Computed values

compound; system; theory; remark; length of the shortest adsorbate-to-surface Br-Ta bond [Å]
HBr on unpassivated, bare Ta(110); non-dissociative adsorption, θ = 0.81 nm⁻²; RPBE; at best metastable, as a reacted form is lower in r2SCAN+rVV10; 3.00
adsorption of HBr on Ta-terminated θ-TaN(0001) (bare); non-dissociative adsorption, θ = 1.12 nm⁻²; RPBE; "the surface is metastable, as it has a lower form; at best metastable, as a reacted form is lower in r2SCAN+rVV10"; 2.82